compound	space group	case	theory	remark	specific surface energy [J m⁻²]
Sr₂ScBiO₆	P2₁/c	(010) surface plane, film thickness 5.8 Å	SevenNet-0 (machine-learned potential)	-	0.89
YRuSi	P4/nmm	(100) surface plane, film thickness 18.7 Å	optB86b-vdW	doubtful: it includes the strain energy of another functional's geometry	1.93